Computed values

[PBE+D3(BJ)] NbPtTe4 (P2/m, #10): lowest zone-center optical phonon frequency (negative if imaginary) = -72.51 cm⁻¹